Computed values

Mg3Pt2Au in P4/mmm / PET-OMat-S (machine-learned potential) (remark: without LO-TO splitting) / ω_max(Γ) 302 cm-1
Nb3Cu in Pm-3n / PET-OMAD-S (machine-learned potential) (remark: without LO-TO splitting) / ω_max(Γ) 213 cm-1